DFT results

crystal  space group  method  shear modulus [GPa]  Young's modulus [GPa]  Poisson ratio  density [g/cm³]  hydrostatic bulk modulus [GPa]  universal anisotropy index
Ag2Zn4Ga  No. 12  r2SCAN  38.1  100  0.31  8.10  89.1  0.98
C15H11ClO2  No. 2  r²SCAN+rVV10  7.0  18.3  0.30  1.56  13.1  2.5
Ba2Cu2O3  No. 12  r2SCAN  17.9  48.3  0.35  5.05  48.5  2.0
MnScAlS4  No. 74  r2SCAN  39.0  101  0.30  3.04  85.4  0.27
TiRuIrPt  No. 47  r2SCAN  167  419  0.26  15.5  287  0.52
Y3FeAlS7  No. 173  r2SCAN  34.2  87.6  0.28  3.87  66.1  0.02
Ti6Al2P  P-62m  r2SCAN  76.8  193  0.26  4.24  133  0.44
Ir2Cu3Zn3  No. 47  r2SCAN  54.1  148  0.37  12.4  189  10